MoSeTe (space group P6̄m2), -2% biaxial strain in the (0001) plane
functional: rev-vdW-DF2
calculated E_g (direct): 0.816 eV

6H-SiC (space group P63mc)
functional: GFN1-xTB (tight binding)
hole effective mass (harmonic mean over directions): 0.887 m0
expt.: hole mass = 1 m_e (6H)

ordered Ba₀.₅Sr₀.₅ZrO₃ (space group P4/mmm)
functional: RPBE+U
remark: doubtful
hole effective mass (harmonic mean over directions): 1.239 m0

RhNiCu (space group Fmm2)
functional: PET-OMat-S (machine-learned potential)
remark: without LO-TO splitting
top zone-centre optical mode: 248 cm-1